Calculated properties

Crystal	Space group	Functional	Result
Rb<sub>3</sub>NaAu<sub>2</sub>As<sub>2</sub>	Pm	r2SCAN+rVV10	mean Bader charge (Rb) 0.73 e; mean Bader charge (Na) 0.82 e; mean Bader charge (Au) -0.55 e; mean Bader charge (As) -0.96 e
KCoRhF<sub>6</sub>	P312	r2SCAN+U	mean Bader charge (K) 0.92 e; mean Bader charge (Co) 1.55 e; mean Bader charge (Rh) 1.66 e; mean Bader charge (F) -0.69 e